Simulation summary

According to AM05, Cd3Al3SbAs2Se3 (Cm, No. 8) (remark: doubtful: it includes the strain energy of another functional's geometry) has an E_mix (ref. CdAlAsSe and CdAlSbSe, both R3m) of 0.125 meV atom⁻¹.